DFT results

Task: estimate the rev-vdW-DF2 result for the band of the O-H stretch of OH bonded to Si (one mode per cell) at the reacting site before the step O-SiMe3* + AlMe3 → O-AlMe2* + SiMe4 (earlier: SiMe3(NMe2) binds at O-H and loses NMe2 as HNMe2) on α-cristobalite SiO2(101) surface with 4.9 single silanol groups per nm² (1.6 nm² cell) (remark: such values missed their lab check in r2SCAN+rVV10).
Answer: harmonic wavenumber 3653 cm-1